Simulation summary

| formula | system | method | remark | binding energy E_b of the silicon 2p3/2 level with respect to the vacuum level of the surface without adsorbates (calibrated to one measured line) [eV] | Si 2p3/2 binding energy shift relative to the substrate peak [eV] |
|---|---|---|---|---|---|
| Si(100)-(2×1), with one Cl on each dimer atom | Si atom (in Cl2Si; bonded to 2 Cl, and to Cl and Si of the surface) of reacted SiCl2 (turned into Cl3Si (with Cl from the slab, on Si)), coverage 0.85 per nm² | PBEsol ΔSCF on r²SCAN+rVV10 geometries | its lab check passed, but had no case like this; other products may be lower | 107.51 | 2.50 |